Computed values

Co₂P₂SeS in #4
functional: HLE16
remark: doubtful
one-third of the trace of the high-frequency dielectric tensor: 26.68
static refractive index n(0) averaged over directions: 5.165